{"compound": "hexagonal TaMoS4", "space_group": "P-6m2", "system": "ε_biaxial = +1%, strain plane (0001)", "method": "optB88-vdW", "density of electronic states g(E) within roughly 0.4 eV on either side of the Fermi level [states/eV per atom]": 0.340}
{"compound": "triclinic Zr2Ta5C7", "space_group": "P-1", "system": "neutral vacancy on the carbon sublattice (site 3 of 4), 28-site supercell", "method": "PBEsol", "density of electronic states g(E) within roughly 0.4 eV on either side of the Fermi level [states/eV per atom]": 0.291}
{"compound": "SrAg2AlSb", "space_group": "I4mm", "method": "PBEsol", "density of electronic states g(E) within roughly 0.4 eV on either side of the Fermi level [states/eV per atom]": 0.284}
{"compound": "rhombohedral SnHfGe2", "space_group": "R3m", "system": "arsenic atom occupying a germanium lattice site (next to 3 Hf and 1 Sn), doped with 12.5% arsenic", "method": "PBE", "density of electronic states g(E) within roughly 0.4 eV on either side of the Fermi level [states/eV per atom]": 0.293}
{"compound": "TiSnSe4", "system": "bismuth atom occupying a selenium lattice site (next to 1 Sn and 2 Ti) in a sheet, doped with 12.5% bismuth", "method": "PBEsol", "density of electronic states g(E) within roughly 0.4 eV on either side of the Fermi level [states/eV per atom]": 0.288}
{"compound": "cubic Hf3ScN4", "space_group": "Pm-3m", "method": "WC", "remark": "doubtful", "density of electronic states g(E) within roughly 0.4 eV on either side of the Fermi level [states/eV per atom]": 0.267}
{"compound": "tetragonal TiNbRu2", "space_group": "P4/mmm", "system": "ε_biaxial = +1%, strain plane (001)", "method": "TPSS", "remark": "doubtful", "density of electronic states g(E) within roughly 0.4 eV on either side of the Fermi level [states/eV per atom]": 0.794}
{"compound": "RhCo3", "space_group": "P-6m2", "method": "r²SCAN", "density of electronic states g(E) within roughly 0.4 eV on either side of the Fermi level [states/eV per atom]": 0.878, "spin polarisation of the electronic states near the Fermi level [%]": -59.10, "largest local spin magnetic moment μ_spin [μ_B]": 1.978}
{"compound": "orthorhombic ordered Zr0.5Ti0.5Si2", "space_group": "F222", "system": "aluminum atom occupying a silicon lattice site (next to 9 Si, 2 Ti and 3 Zr), on 1 of 24 sublattice sites", "method": "PBE", "density of electronic states g(E) within roughly 0.4 eV on either side of the Fermi level [states/eV per atom]": 0.376}
{"compound": "spinel Co2SiO4", "system": "neutral vacancy on the cobalt sublattice, 28-site supercell", "method": "vdW-DF-C09", "density of electronic states g(E) within roughly 0.4 eV on either side of the Fermi level [states/eV per atom]": 0.704, "spin polarisation of the electronic states near the Fermi level [%]": -82.01, "M_tot per cell [μ_B]": 22.95, "largest local spin magnetic moment μ_spin [μ_B]": 2.725}
{"compound": "HfZrC2", "space_group": "R-3m", "system": "neutral Zr-on-Hf antisite, 28-atom cell", "method": "WC", "remark": "doubtful", "density of electronic states g(E) within roughly 0.4 eV on either side of the Fermi level [states/eV per atom]": 0.145}
{"compound": "Li2AgSn", "space_group": "F-43m", "system": "neutral Li vacancy (next to 4 Ag and 4 Li), 32-atom cell", "method": "PBE", "density of electronic states g(E) within roughly 0.4 eV on either side of the Fermi level [states/eV per atom]": 0.294}
{"compound": "La2Pt3AuSi4", "space_group": "C2", "method": "r²SCAN", "density of electronic states g(E) within roughly 0.4 eV on either side of the Fermi level [states/eV per atom]": 0.377}
{"compound": "tetragonal Re2RuB2", "space_group": "P4/mbm", "system": "tungsten atom occupying a rhenium lattice site, doped with 25% tungsten", "method": "r²SCAN", "density of electronic states g(E) within roughly 0.4 eV on either side of the Fermi level [states/eV per atom]": 0.506}
{"compound": "Ir", "system": "neutral oxygen interstitial, 27-site supercell", "method": "PBEsol", "density of electronic states g(E) within roughly 0.4 eV on either side of the Fermi level [states/eV per atom]": 0.907}
{"compound": "HfNbO4", "space_group": "P-4m2", "system": "Zr substituting for Hf, 1 in 4", "method": "LDA", "remark": "doubtful", "density of electronic states g(E) within roughly 0.4 eV on either side of the Fermi level [states/eV per atom]": 0.509}